DFT results

1. hexagonal ZnSnN₂ [P6̄m2, no. 187]: PBE+D3(BJ) formation energy from the elements 0.73 eV per atom